With r²SCANh, we obtain for BaZn(CO₃)₂ in R3̄ a magnetic moment of 0.00 μB per atom.
With DFT-r2SCAN, we obtain for NiThS in P6₃/mmc an E_form of -1.26 eV atom⁻¹.
With DFT-r2SCAN, we obtain for Dion–Jacobson layered perovskite RbLaNb₂O₇ in P4/mmm an E_form of -3.09 eV atom⁻¹.
With r²SCAN+rVV10, harmonic, we obtain for Sr(OH)F in Cm a r2SCAN-calculated lowest optical vibrational frequency at Γ (minus sign for imaginary modes) of 46 1/cm, a highest zone-centre mode frequency from r²SCAN, neglecting LO–TO splitting of 3851 1/cm, an ω_min at cell-doubling q-points (r2SCAN, negative if imaginary) of -47 1/cm, a frequency of the most unstable phonon mode from r2SCAN (negative, or 0 if all modes are stable) of -47 1/cm and a phonon cutoff frequency from r2SCAN of 3852 1/cm.
Calculations on BaSrTiO4 in C2/m with DFT-HSE06 yield a calculated direct band gap of 5.58 eV.
With r²SCAN+U, we obtain for MnCrF₄ in P1̄ (remark: the magnetic order is undecided) a magnetic moment of 0.67 μB per atom.
Calculations on MgMn2O4 in I41/amd (gap: HSE06, wavelength: 589, thickness: 500) with an independent-particle absorption spectrum (r²SCAN+U, shifted to HSE06's gap) yield a calculated optical absorption edge minus bandgap of 0.09 eV, a polarization anisotropy of the absorption onset of 0.17 eV, an α(589 nm) of 0.00 per μm, a theoretical maximum solar cell efficiency for a film 500 nm thick of 2.5 %, a n at 589 nm of 2.08 and an optical birefringence at 589 nm of 0.309.
With r²SCAN+D4, we obtain for P3O2Cl2F9 in P1 a magnetic moment of 0.00 μB per atom.
With DFT-PBE, we obtain for Y₅Al₃ in P6₃/mcm an E_form of -0.30 eV atom⁻¹.
With DFT-r2SCAN, we obtain for LiRe₂O₆ in Immm a magnetic moment of 0.00 μB per atom.
Calculations on KAgMoS₄ in I4̄ with DFT-r2SCAN yield an atomic volume of 26.6 Å3/atom.
With r²SCAN+rVV10, we obtain for PdNb₂S₅ in Cmcm an E_form of -0.95 eV atom⁻¹.
Calculations on AgMnF₃ in Pm3̄m with DFT-HSE06 yield a calculated band gap of 1.52 eV.
Calculations on YMnNi in C2/m with DFT-r2SCAN yield an atomic volume of 18.6 Å3/atom.
Calculations on Cs₂TlBiBr₆ in Fm3̄m with r²SCAN+rVV10 yield a magnetic moment of 0.00 μB per atom.
Calculations on CsNbS₃ in P6₃mc with r²SCAN+rVV10 yield a magnetic moment of 0.00 μB per atom.
With DFT-r2SCAN, we obtain for NdMg₃Pt₃In₂ in Amm2 a crystallographic density D_x of 9.27 g/cm^3, an energy relative to the most stable decomposition products of 78 meV atom⁻¹ and a density of states at the Fermi energy of 0.44 per eV per atom.
Calculations on TlTaCl₆ in F4̄3m (without spin polarization) with DFT-r2SCAN yield an E_form of -1.53 eV atom⁻¹.
With DFT-PBE, we obtain for Ta₂RhB₂ in P4/mnc an atomic volume of 12.0 Å3/atom.
With DFT-r2SCAN, we obtain for Na₂AcCmPo₄ in P2/m an E_form of -1.32 eV atom⁻¹.
Calculations on ZnFe₂CrO₆ in R3 with r²SCAN+U yield an E_form of -1.77 eV atom⁻¹.
Calculations on AlOCl in Pca21 with DFT-r2SCAN yield a magnetic moment of 0.00 μB per atom.
With DFT-r2SCAN, we obtain for TiFeCo₂Al₂ in I4/mmm an E_form of -0.48 eV atom⁻¹.
Calculations on NaU₂Cl₆ in P3̄ with r²SCAN+rVV10 yield an atomic volume of 23.7 Å3/atom.